- underdense amorphous InGaZnO₄ of density 4.75 g/cm³, O atom (bonded to 2 In and 1 Ga at 1.82 to 2.17 Å), quenched structure 5, no defects: LAK on r2SCAN geometries (remark: such values missed their lab check; a learned potential made the glass) nuclear quadrupole coupling constant C_Q of ¹⁷O 4.43 MHz
- amorphous phase of In-Ga-Zn-O with 4:2:3 cation stoichiometry, O atom (bonded to 3 In; to 4 In without the defect; 3.56 Å from the defect) at an O vacancy (charge 0; the missing O was bonded to 4 In; nearest metals In at 2.2 Å, In at 2.2 Å, In at 2.4 Å, In at 2.4 Å and In at 3.1 Å): LAK on r2SCAN geometries (remark: such values missed their lab check; a learned potential made the glass; the sign means little, as η is near 1) nuclear quadrupole coupling constant C_Q of ¹⁷O -4.35 MHz